Calculated properties

* Li5Y3 (space group Amm2): DFT-r2SCAN (remark: doubtful) vt (polycrystal) 2.277 km s⁻¹, elastic Debye temperature θD 256.5 K
* CdMnNbO6Zn (space group P1): MACE-MPA-0 (machine-learned potential) vt (polycrystal) 3.075 km s⁻¹, elastic Debye temperature θD 448.2 K